DFT (r2SCAN) gives gallium-site iridium in As1 Ga1 (charge state +1, 1 unpaired electron) (remark: rough, as its electronic state depends on the k-points) an Ir displacement from the ideal lattice site of 0.04 Å.